{"formula": "a-InGaZnO4", "case": "Zn atom (bonded to 4 O; 2.43 Å from the defect) at interstitial H (charge -1; as a hydroxyl; nearest metals Zn at 2.4 Å, Ga at 2.6 Å, In at 2.6 Å, In at 2.9 Å and Zn at 3.2 Å)", "xc": "r2SCAN meta-GGA", "remark": "not checked against measurements; a learned potential made the glass; it may ionize in a larger cell; metals trap two of the electrons, and in HSE06 such forms are almost never as stable as charge +1; includes a lasting rearrangement of the glass; without the cell's charged background, about 0.2 eV higher per unit of positive charge; with the core hole its sign may differ", "initial-state Zn 1s binding-energy shift (relative to its element's mean in the defect-free film) [eV]": 0.32, "initial-state Zn 1s binding-energy shift (relative to the same atom without the defect) [eV]": 0.38}
{"formula": "OH-terminated amorphous HfO2 (6.7 OH nm⁻²)", "case": "surface O atom (bonded to 3 Hf, and to Al of the adsorbate; 2.9 Å below the adsorbate-free surface's top heavy atom) beside intact adsorbed AlMe2(OiPr), coverage 0.84 per nm²", "xc": "r2SCAN on r2SCAN+rVV10 geometries", "remark": "one small patch, and a learned potential made the glass", "Bader charge of O (ground state) [e]": -1.46, "Bader charge of O (with the core hole, counting its charge) [e]": -0.88}
{"formula": "beta-Si3N4", "sg": "P63/m", "case": "interstitial Mn", "xc": "r2SCAN meta-GGA", "Bader charge of the Mn atom (defect charge +2) [e]": 1.39, "Bader charge of the Mn atom (defect charge +1) [e]": 0.88, "Bader charge of the Mn atom (defect charge 0) [e]": 0.52, "Bader charge of the Mn atom (defect charge -2) [e]": 0.19, "Bader charge of the Mn atom (defect charge -3) [e]": 0.22, "Bader charge of the Mn atom (defect charge -4) [e]": -0.27}
{"formula": "amorphous SiO2 with 4.1 OH per nm²", "case": "reaction [C11H19O2]* + Hf(NMe2)4 → NMe2* + [C11H19O2]Hf(NMe2)3 (Hf(NMe2)4 = tetrakis(dimethylamido)hafnium) at a full inhibitor layer of 2,2,6,6-tetramethyl-3,5-heptanedione (enol) (bound by Hthd + OH* → C11H19O2* + H2O; 1.4 per nm²), 1.45 nm² cell", "xc": "ωB97M-V//r2SCAN+rVV10", "remark": "not checked against measurements; a higher saddle may lie on the way; one patch of a glass that a learned potential made; the reference layer relaxed to a lower form; the slab has a lower form", "transition-state energy (relative to the separated reactants) [eV]": 2.12, "activation barrier (from the adsorbed state) [eV]": 3.13}
{"formula": "elementary step CH3C* + * → CH2C* + H* on Ru(0001)", "xc": "r2SCAN+rVV10//rev-vdW-DF2", "remark": "the same calculation in rev-vdW-DF2 missed its lab check", "activation barrier from the adsorbed reactant [eV]": 0.42}
{"formula": "otherwise H-covered Si(110)", "case": "band of the rock of SiH3 bonded to Ge (2 modes per cell) at the reacting site after the step SiH4(g) → SiH3* + H* (at two bonded surface atoms (bare Ge and bare Ge)), 1.3 nm² cell", "xc": "rev-vdW-DF2", "remark": "the product may have lower forms", "harmonic wavenumber (intensity-weighted mean) [cm-1]": 497}
{"formula": "hydroxyl-terminated α-Al2O3(0001) at a bridging OH coverage of 15.3 nm⁻²", "case": "surface O atom (bonded to 2 Al, and to Mo of the adsorbate; level with the adsorbate-free surface's top heavy atom; one of 3 alike) beside the adsorbed product of the step O-H* + (O)2MoF4* → (O)3MoF3* + HF (earlier: MoF6 binds at O-H and loses F as HF, then the grafted group loses F as HF to another O-H), coverage 0.73 per nm²", "xc": "PBEsol ΔSCF on r2SCAN+rVV10 geometries", "remark": "its lab check passed, but had no case like this; the product may have lower forms", "core-level O 1s binding energy (from the vacuum level of the adsorbate-free surface, calibrated to one measured line) [eV]": 534.99, "core-level O 1s binding-energy shift (relative to the substrate's own line) [eV]": 0.65}
{"formula": "TiN(100), bare before modification, with each of 1.4 N per nm² replaced by 3 Cl", "case": "0.71 nm² cell", "xc": "r2SCAN+rVV10", "number of broken back bonds in the cell": 0.0}
{"formula": "Ir(acac) adsorbed on Ir(211)", "case": "acac: acetylacetonate", "xc": "rev-vdW-DF2", "shortest bond from adsorbate Ir to surface Ir [Å]": 2.55, "shortest bond from adsorbate C to surface Ir [Å]": 2.15, "shortest bond from adsorbate O to surface Ir [Å]": 2.12, "longest C-C bond length within the adsorbate [Å]": 1.51, "Ir-O bond length within the adsorbate [Å]": 1.96, "longest C-O bond length within the adsorbate [Å]": 1.36}
{"formula": "amorphous 5:1:6 indium-gallium-zinc oxide", "case": "O atom (bonded to 1 In and 2 Zn; 2.81 Å from the defect) at an O vacancy holding two H (charge +2; as one H on metal and a hydroxyl; the missing O was bonded to 3 In; nearest metals In at 2.0 Å, In at 2.3 Å, In at 2.6 Å, In at 2.9 Å and In at 3.3 Å)", "xc": "HSE06 on r2SCAN geometries", "remark": "such values missed their lab check; a learned potential made the glass; the sign means little, as η is near 1", "quadrupole coupling C_Q of ¹⁷O [MHz]": -3.31}
{"formula": "free-standing defect-free graphene with one Mn adatom, at 4% biaxial tensile strain", "case": "where it lands", "xc": "r2SCAN+rVV10", "remark": "the spin state depends on the k-mesh", "Hirshfeld moment of Mn [μB]": 5.52, "net spin moment [μB]": 5.01}
{"formula": "isolated neutral Ni–Ru atom pair", "case": "lowest electronic state found, relative to the separate atoms", "xc": "scalar-relativistic MP2", "remark": "not checked against measurements", "interaction energy (0.7 Å apart) [eV]": 550.6, "interaction energy (1.1 Å apart) [eV]": 64.77}
{"formula": "gas-phase reaction CoCl2(SMe2) → CoCl2 + Me2S", "xc": "CCSD(T)//PBE0-D3(BJ)", "bond dissociation enthalpy at 298 K [kJ/mol]": 91.4}
{"formula": "adsorbed CCHCHC on the Mo–Si-terminated t-MoSi2(110) surface (t = tetragonal)", "xc": "r2SCAN+rVV10//rev-vdW-DF2", "remark": "the same calculation in rev-vdW-DF2 missed its lab check", "formation energy (against CH4(g) and H2(g)) [eV]": 4.50}
{"formula": "amorphous InZnO_x (In/Zn = 1/5)", "case": "O atom (bonded to 1 In and 3 Zn; 3.79 Å from the defect) at an O vacancy holding two H (charge 0; as two H on metals; the missing O was bonded to 1 In and 3 Zn; nearest metals Zn at 2.0 Å, Zn at 2.1 Å, In at 2.4 Å, Zn at 2.6 Å and Zn at 2.6 Å)", "xc": "HSE06 on r2SCAN geometries", "remark": "such values missed their lab check; a learned potential made the glass", "quadrupole coupling C_Q of ¹⁷O [MHz]": -2.46}
{"formula": "single Cl-for-O substitution in an amorphous oxide with cation composition In:Ga:Zn = 1:2:1", "case": "mean over sites, Fermi level at the conduction band minimum, against ½Cl2 and ½O2", "xc": "DD-PBE0", "remark": "a learned potential made the glass; not checked against measurements; some of its traps are shallow in r2SCAN, and may ionise in a larger cell", "formation energy (charge -1) [eV]": 2.54}
{"formula": "association complex formed by MoF6 and AlCl3 in the gas phase before they exchange ligands to yield MoClF5 and AlCl2F", "case": "singlet", "xc": "PW6B95-D3(BJ)//ωB97X-D3(BJ)", "remark": "not checked against measurements", "enthalpy at 298 K relative to the separated reactants [kJ/mol]": -43.3}
{"formula": "oxygen interstitial (O_i) in a-In-Ga-Zn-O with In:Ga:Zn = 3:1:2", "case": "at a site where it rests at charge 0 as a peroxide ion, with O bonded to Ga at 1.89 Å, In at 2.25 Å, and O bonded to In at 2.29 Å, In at 2.31 Å, Fermi level at the conduction band minimum, against ½O2", "xc": "HSE06 (relaxed in HSE06)", "remark": "a learned potential made the glass; not checked against measurements, and a related check on crystals missed; one site in one model", "formation energy (charge 0) [eV]": 0.73, "formation energy (charge -2) [eV]": -0.81}
{"formula": "the gas-phase dissociation SiH3(NSi2H6) → SiH2(NSi2H6) + H", "xc": "r2SCAN-D4//ωB97X-D3(BJ)", "remark": "not checked against measurements", "bond dissociation energy at 0 K [eV]": 3.67}
{"formula": "C6H4O2²⁻ binding to [Y(H2O)8]³⁺ in water to give [Y(C6H4O2)(H2O)7]⁺ with release of H2O", "case": "ligand, in any protonation state: catecholate", "xc": "LC-ωPBE-D3(BJ)/SMD//B3LYP-D4 with no outer waters", "remark": "the same calculation in ωB97M-V/SMD missed its lab check; the method's mean absolute error on like measurements is 8.8 log units", "log10 of the binding constant at 25 °C": 23.2}
{"formula": "OH-covered Cu2O(100) (5.6 bridging OH per nm²), a model for native Cu oxide", "case": "reaction O-H* + AlMe3 → O-AlMe2* + CH4 (AlMe3 = trimethylaluminium), 1.43 nm² cell", "xc": "r2SCAN+rVV10", "H-C distance at the transition state (a bond that the reaction forms) [Å]": 1.51, "Al-O distance at the transition state (a bond that the reaction forms) [Å]": 1.87, "O-H distance at the transition state (a bond that the reaction breaks) [Å]": 1.17, "Al-C distance at the transition state (a bond that the reaction breaks) [Å]": 2.11, "lower bound on the transition state's imaginary frequency [cm-1]": 1118, "zero-point correction to the transition-state energy (relative to the separated reactants) [eV]": -0.04}
{"formula": "pristine (110) facet of W", "case": "ordered monolayer of the carboxylic acid C12H24O2 (R-COOH → RCOO* + ½ H2, R = undecyl), 4.72 molecules per nm², 1 per cell", "xc": "rev-vdW-DF2", "remark": "this kind of calculation missed its lab check; such changes were mostly too negative", "change in work function on coating [eV]": -2.16}
{"formula": "clean (111) surface of copper", "case": "reaction [C4H9S]* + MoCl5 → Cl* + [C4H9S]MoCl4 at a full inhibitor layer of butanethiol (bound by BuSH → C4H9S* + ½ H2; 6.1 per nm²), less one molecule per cell,, 1.48 nm² cell", "xc": "optB88-vdW//r2SCAN+rVV10", "remark": "not checked against measurements", "reaction energy (from the separated reactants to the separated products) [eV]": -0.15}
{"formula": "amorphous GaZnO_x (Ga/Zn = 2/1)", "case": "Zn atom (bonded to 4 O at 1.89 to 1.99 Å), defect-free, quenched sample 1", "xc": "r2SCAN meta-GGA", "remark": "such values missed their lab check; a learned potential made the glass", "quadrupole coupling C_Q of ⁶⁷Zn [MHz]": 25.4, "field-gradient asymmetry η": 0.56}